Within SevenNet-l3i5 (machine-learned potential), Be2Cr in Fd-3m (at 9 GPa) is found to have an atomic volume of 8.4 A^3/atom.
Within PBEsol, WTi3Si4 in Pmm2 (-1% uniaxial strain along [001]) is found to have an atomic volume of 14.5 A^3/atom.
Mn3Sc2Si in P63/mmc was studied in PBE, where its atomic volume equals 14.1 A^3/atom.
Within PBEsol, ordered Sn0.375Ge0.0625Si0.5625 in R3m (-1.5% uniaxial strain along [11-20]) is found to have an atomic volume of 25.8 A^3/atom.
Within PBE, NbO8Rb3 in I-42m is found to have an atomic volume of 17.7 A^3/atom.
ordered Mg0.5Zn0.5O in P3m1 was studied in PBEsol, where its atomic volume equals 11.8 A^3/atom.
Mg2O3Zn in P-3m1 (+2% uniaxial strain along [0001]) was studied in LDA, where its atomic volume equals 9.3 A^3/atom.
Mg3ZnO4 in P4/mmm (at 20 GPa) was studied in PBEsol, where its atomic volume equals 8.6 A^3/atom.